rev-vdW-DF2 gives Cu6GeTe2 (space group R-3m, no. 166) a net magnetic moment of 0.00 μB/atom.

r2SCAN+U gives Sr3Fe3W2O12 (space group C2) a density of 6.67 g/cm³ and an energy above competing phases of 51 meV/atom.

r2SCAN predicts that VNiNaO5 (space group P-1, no. 2) has a net magnetic moment of 0.00 μB/atom.

r2SCAN gives sulvanite-type NbCu3Te4 a density of 6.22 g/cm³ and a cohesive energy of 3.76 eV/atom.

PBE gives Cu2MnF6 (space group P-3m1) a volume of 21.6 Å³/atom.

r2SCAN+U predicts that NiTl2F4 (space group I4/mmm, no. 139) has a density of 7.83 g/cm³ and an energy above competing phases of -13 meV/atom.

r2SCAN+rVV10 gives Rb2Ni3O4 (space group R-3m) a volume of 15.3 Å³/atom.

r2SCAN+rVV10 predicts that Rb5SbO4F2 (space group Amm2, no. 38) has a bulk modulus of 29 GPa.

r2SCAN+D4 gives Cl2O4 (space group P21, no. 4) a formation energy of 0.15 eV/atom.

r2SCAN predicts that PtNiCs4Sb4 (space group C2/m, no. 12) has a net magnetic moment of 0.00 μB/atom.

PBE gives Al3CuNi4 (space group R-3m, no. 166) a bulk modulus of 162 GPa.

HSE06 gives La2O2Se (space group P-3m1, no. 164) a theoretical band gap of 3.38 eV.

r2SCAN linear response gives FeBaNS (space group Cmcm, no. 63) a Curie-Weiss temperature by linear response of -2436 K.

r2SCAN gives Cd2PtSr (space group Cmcm, no. 63) a formation energy of -0.61 eV/atom.

r2SCAN+rVV10 predicts that ZrMg2I6 (space group P3m1, no. 156) has a net magnetic moment of 0.00 μB/atom.

r2SCAN predicts that SnHg2Se4 (space group I-4, no. 82) has an electronic permittivity by r2SCAN of 9.53.